Compound & Symmetry & Case & Method & Remark & Result \\
\hline
Ni(EtCp)2 adsorbed on Al/Ni-terminated NiAl(110) precovered with 1.8 CH3CH(CH2)CH3 per nm² & - & 1.64 nm² surface supercell & RPBE//rev-vdW-DF2 & the same calculation in rev-vdW-DF2 missed its lab check on clean surfaces; it binds differently on the clean surface & change in adsorbate binding energy from the clean surface (positive = weakened, negative = strengthened) 0.11 eV \\
RuSi & #221 & Cu solute, element-rich limits at μ$_i$ = μ$_i$(pure element) or where a vacancy formation energy reaches zero, other compounds neglected & DFT-r2SCAN & this method missed its lab check; this route is in doubt & activation energy for Ru-vacancy-mediated diffusion at equilibrium under Ru-rich conditions, referenced to the most stable site 5.88 eV; activation energy for Ru-vacancy-mediated diffusion at equilibrium under Si-rich conditions, referenced to the most stable site 5.07 eV \\